## amorphous InGaZnO4 (cooled at 3 K/ps), Ga atom (bonded to 4 O at 1.83 to 1.85 Å), defect-free, quenched sample 1
r2SCAN with semicore states results
remark: such values missed their lab check; a learned potential made the glass
⁷¹Ga C_Q: 25.8 MHz

## amorphous Ga-Zn mixed oxide with a molar Ga-to-Zn ratio of 5:1, Ga atom (bonded to 4 O at 1.85 to 1.97 Å) (the higher in coupling of 2 such), undefected host, quenched structure no. 2
r2SCAN results
remark: such values missed their lab check; a learned potential made the glass
⁷¹Ga C_Q: 22.3 MHz
asymmetry ηQ of the quadrupole coupling tensor: 0.25

## Ga2O3 in the amorphous phase, Ga atom (bonded to 5 O; to 6 O without the defect; 2.90 Å from the defect) at interstitial H (charge -1; as a hydroxyl; nearest metals Ga at 2.6 Å, Ga at 2.6 Å, Ga at 2.8 Å, Ga at 2.8 Å and Ga at 2.9 Å)
LAK on r2SCAN geometries results
remark: such values missed their lab check; a learned potential made the glass; metals trap two of the electrons, and in HSE06 such forms are almost never as stable as charge +1
⁷¹Ga C_Q: -26.4 MHz

## a-InGaZnO (In:Ga:Zn = 4:2:3), Ga atom (bonded to 4 O; 3.36 Å from the defect) at an O vacancy holding one H (charge -1; as H on metal; the missing O was bonded to 3 In; nearest metals In at 1.4 Å, In at 2.1 Å, In at 2.3 Å, Zn at 2.9 Å and Zn at 3.3 Å)
LAK on r2SCAN geometries results
remark: such values missed their lab check; a learned potential made the glass; it may ionize in a larger cell; metals trap two of the electrons, and in HSE06 such forms are almost never as stable as charge +1
⁷¹Ga C_Q: 15.7 MHz

## amorphous In-Ga mixed oxide with a molar In-to-Ga ratio of 2:1, Ga atom (bonded to 4 O at 1.81 to 1.86 Å), undefected host, quenched structure no. 2
LAK on r2SCAN geometries results
remark: such values missed their lab check; a learned potential made the glass
⁷¹Ga C_Q: 12.8 MHz

## amorphous In-Ga oxide (In:Ga = 3:1), Ga atom (bonded to 4 O; 2.08 Å from the defect) at an O vacancy (charge +2; the missing O was bonded to 1 In and 2 Ga; nearest metals Ga at 2.0 Å, Ga at 2.1 Å, In at 2.2 Å, Ga at 3.2 Å and In at 3.2 Å)
HSE06 on r2SCAN geometries results
remark: such values missed their lab check; a learned potential made the glass
⁷¹Ga C_Q: -17.2 MHz

## amorphous In-Ga oxide (In:Ga = 1:5), Ga atom (with a share of the trapped electrons; neighbours O at 1.92, 1.96, 2.03 and 2.18 Å; nearest metal Ga at 2.48 Å; 4.47 Å from the defect) at interstitial H (charge -1; as a hydroxyl; nearest metals Ga at 2.4 Å, Ga at 2.4 Å, In at 2.5 Å, In at 2.6 Å and Ga at 3.0 Å)
HSE06 on r2SCAN geometries results
remark: such values missed their lab check; a learned potential made the glass; metals trap two of the electrons, and in HSE06 such forms are almost never as stable as charge +1
⁷¹Ga C_Q: -25.3 MHz
asymmetry ηQ of the quadrupole coupling tensor: 0.80

## a-InGaZnO (In:Ga:Zn = 2:1:1), Ga atom (bonded to 4 O; 3.12 Å from the defect) at interstitial H (charge -1; as H on metal; nearest metals Ga at 1.7 Å, Ga at 1.7 Å, Ga at 2.8 Å, Ga at 3.1 Å and Zn at 3.3 Å)
HSE06 on r2SCAN geometries results
remark: such values missed their lab check; a learned potential made the glass; usually not the lowest form at this charge; the sign means little, as η is near 1
⁷¹Ga C_Q: 18.3 MHz

## a-InGaZnO (In:Ga:Zn = 2:3:1), Ga atom (bonded to 4 O; 2.54 Å from the defect) at interstitial H (charge -1; as a hydroxyl; nearest metals Ga at 2.5 Å, Ga at 2.6 Å, Ga at 2.6 Å, In at 2.9 Å and In at 2.9 Å)
r2SCAN results
remark: such values missed their lab check; a learned potential made the glass; it may ionize in a larger cell; metals trap two of the electrons, and in HSE06 such forms are almost never as stable as charge +1
⁷¹Ga C_Q: -29.7 MHz
asymmetry ηQ of the quadrupole coupling tensor: 0.89

## amorphous In-Ga mixed oxide with a molar In-to-Ga ratio of 1:1, Ga atom (bonded to 5 O and 1 H; to 5 O without the defect; 1.97 Å from the defect) at interstitial H (charge -1; as H on metal; nearest metals Ga at 1.6 Å, Ga at 2.0 Å, Ga at 2.8 Å, In at 3.2 Å and In at 3.2 Å)
r2SCAN results
remark: such values missed their lab check; a learned potential made the glass; usually not the lowest form at this charge
⁷¹Ga C_Q: 15.3 MHz
asymmetry ηQ of the quadrupole coupling tensor: 0.25

## amorphous In-Ga-Zn oxide (In:Ga:Zn = 1:2:1), Ga atom (bonded to 4 O at 1.87 to 1.92 Å), defect-free, quenched sample 4
LAK on r2SCAN geometries results
remark: such values missed their lab check; a learned potential made the glass
⁷¹Ga C_Q: -11.9 MHz

## amorphous Ga-Zn mixed oxide with a molar Ga-to-Zn ratio of 2:1, Ga atom (bonded to 4 O; 3.40 Å from the defect) (the higher in coupling of 2 such) at an O vacancy holding two H (charge 0; as two H on metals; the missing O was bonded to 3 Ga; nearest metals Ga at 1.9 Å, Ga at 2.0 Å, Ga at 2.4 Å, Ga at 3.3 Å and Ga at 3.4 Å)
r2SCAN results
remark: such values missed their lab check; a learned potential made the glass
⁷¹Ga C_Q: 11.0 MHz
asymmetry ηQ of the quadrupole coupling tensor: 0.35

## a-InGaZnO (In:Ga:Zn = 1:3:2), Ga atom (neighbours O at 1.83, 1.83, 1.83 and 1.89 Å; nearest metal Zn at 2.82 Å; 3.97 Å from the defect) at interstitial H (charge +1; as a hydroxyl; nearest metals Zn at 2.2 Å, Zn at 2.4 Å, Ga at 2.4 Å, Zn at 2.5 Å and Zn at 2.5 Å)
LAK on r2SCAN geometries results
remark: such values missed their lab check; a learned potential made the glass
⁷¹Ga C_Q: 10.3 MHz
asymmetry ηQ of the quadrupole coupling tensor: 0.39

## a-InGaZnO (In:Ga:Zn = 2:1:3), Ga atom (bonded to 4 O; 3.69 Å from the defect) at interstitial H (charge +1; as a hydroxyl; nearest metals Zn at 2.5 Å, Zn at 2.5 Å, In at 2.7 Å, Zn at 2.7 Å and In at 3.0 Å)
r2SCAN results
remark: such values missed their lab check; a learned potential made the glass
⁷¹Ga C_Q: -13.1 MHz
asymmetry ηQ of the quadrupole coupling tensor: 0.60

## a-InGaZnO (In:Ga:Zn = 2:1:2), Ga atom (bonded to 6 O at 1.89 to 2.10 Å), undefected host, quenched structure no. 4
r2SCAN with semicore states results
remark: such values missed their lab check; a learned potential made the glass; the sign means little, as η is near 1
⁷¹Ga C_Q: 15.4 MHz

## a-InGaZnO (In:Ga:Zn = 1:3:6), Ga atom (bonded to 4 O; 3.52 Å from the defect) at an O vacancy holding two H (charge 0; as two H on metals; the missing O was bonded to 1 Ga and 3 Zn; nearest metals Zn at 2.0 Å, Zn at 2.1 Å, Ga at 2.6 Å, Zn at 2.8 Å and Zn at 3.3 Å)
HSE06 on r2SCAN geometries results
remark: such values missed their lab check; a learned potential made the glass
⁷¹Ga C_Q: -14.2 MHz

## amorphous In-Ga-Zn oxide (In:Ga:Zn = 2:2:1), Ga atom (bonded to 4 O at 1.81 to 1.87 Å) (the lower in coupling of 2 such), defect-free, quenched sample 8
HSE06 on r2SCAN geometries results
remark: such values missed their lab check; a learned potential made the glass
⁷¹Ga C_Q: -17.4 MHz

## amorphous Ga-Zn oxide (Ga:Zn = 1:1), Ga atom (with a share of the trapped electrons; neighbours O at 1.94, 2.01 and 2.02 Å; nearest metal Zn at 2.72 Å; 1.62 Å from the defect) at an O vacancy (charge 0; the missing O was bonded to 1 Ga and 3 Zn; nearest metals Ga at 1.6 Å, Zn at 1.8 Å, Zn at 2.5 Å, Zn at 2.7 Å and Ga at 3.6 Å)
r2SCAN results
remark: such values missed their lab check; a learned potential made the glass
⁷¹Ga C_Q: -21.5 MHz
asymmetry ηQ of the quadrupole coupling tensor: 0.35